First-principles data

compound, space group, system, functional, result
LiSe8, P-1, -, r²SCAN+D3(BJ), cell volume per atom 26 Å^3/atom
ordered ZnSe₀.₆S₀.₂Te₀.₂, Cm, "+2% biaxial strain in the (001) plane, other dimensions held", DFT (r2SCAN), mean nearest-neighbour (NN) spacing 2.456 Å; minimum first-shell distance around S 2.375 Å; longest S bond length in the first coordination shell 2.424 Å
alpha-germanium telluride, -, +1% uniaxial strain along [1-100], hybrid DFT (HSE06), calculated direct band gap 1.018 eV; ΔE vs. the undeformed cell 0.574 meV atom⁻¹; axial stress under uniaxial loading (tensile positive) 0.668 GPa
vanadium disulfide (VS₂), R-3m, -, rVV10, density of states N(E) averaged over approximately EF ± 0.2 eV 0.547 states/eV per atom; mean Fermi velocity ⟨vF⟩ 3.183 10⁵ m/s; DOS spin polarization near EF 2.63 %; maximum spin magnetic moment on a single atom 0.564 μB